Calculated properties

- CsCrTe2 (R3m): PBEsol lowest zone-center optical phonon frequency (negative if imaginary) 56.15 1/cm
- Y3Ga2PbGe (Cm): HSE06 formation energy -0.8 eV/atom
- trigonal Pt<sub>3</sub>Ir<sub>2</sub>Co<sub>5</sub> (P3m1, No. 156), +1.5% (0001) biaxial strain: PBEsol V/N 13 Å^3/atom
- orthorhombic IrCo<sub>3</sub>Ni (Imm2, No. 44), -2% (010) biaxial strain: PET-OMat-S (machine-learned potential) V/N 11 Å^3/atom